At the HSE level, interstitial N near the interface of amorphous Al2O3 on amorphous InGaZn4O7 (1.7 Å into the amorphous InGaZn4O7 from interface 1, bonded to 1 Al + 2 O at charge +3, bonded to 1 O + 3 Zn at charge -1) (remark: one site in one model; a metastable level; the glass itself may hold the carrier; its depth differs with its charge; this method missed its lab check; includes rebonding) shows a vertical level above valence band of amorphous InGaZn4O7 (charge 0 to +1) of 0.70 eV, a relaxation energy after the vertical transition (charge 0 to +1) of 1.57 eV and a mass-weighted displacement ΔQ between the charge states (+1/0) of 22.8 amu^½ Å.